Computed values

r2SCAN+rVV10 predicts that rhombohedral AgP2BiSe6 in No. 148 has a CBM effective mass of 0.25 mₑ.
GGA-PBEsol predicts that the (001) surface of RbAuBr4 in P21/c (13.1 Å film) has an ionisation energy of 6.63 eV.
HSE06+D3(BJ) gives monoclinic ordered Hf0.25Zr0.25Ti0.5Te2 in No. 12 (remark: doubtful: it includes the strain energy of another functional's geometry) a heat of formation of -0.88 eV/atom.
r2SCAN+rVV10 predicts that cubic HfMn in No. 227 (remark: doubtful: it includes the strain energy of another functional's geometry) has a heat of formation of -0.01 eV/atom.
HSE06 gives rhombohedral ordered Ga0.8Al0.2As0.8Sb0.2 in No. 160 a theoretical VBM–CBM gap of 0.45 eV.
vdW-DF-cx gives Sr on the Zr site in CdI2-type ZrTe2 (1/9 substitution) (remark: doubtful) an electronic density of states near the Fermi level (within about 0.4 eV) of 0.324 states/eV per atom.
PET-OMAD-S (machine-learned potential) gives a neutral Zn vacancy in LaZnSi in I-4m2 (30-atom cell, from the pure elements) a defect formation enthalpy ΔHf of 0.81 eV.
r²SCAN predicts that cubic MgLaYAl in No. 216 has an electronic density of states near the Fermi level (within about 0.4 eV) of 0.605 states/eV per atom.